We ran DFT-LDA on the (10-10) surface plane of Sn2Ga3RhY3 in P-62m, hexagonal (6.2 Å slab) and found that its calculated band gap is 0.00 eV.

We ran vdW-DF2 on Zn8V in I4/mmm, tetragonal and found that its total magnetic moment per atom is 0.16 μB per atom.

We ran DFT (PBEsol) on a neutral lead-site vacancy (V_Pb) (site 2 of 2) in ordered K0.5Na0.5PbBr3 in R3, rhombohedral (supercell size: 30 atoms) and found that its calculated max. energy gap near EF is 2.568 eV and its calculated E_gap (HOMO-LUMO) is 0.000 eV.

When Pd6Ca2Sb in C2/m, monoclinic is calculated with r2SCAN meta-GGA, the lattice parameter along the a axis is 9.893 Å, the b lattice parameter is 5.684 Å and the unit-cell parameter c is 6.297 Å.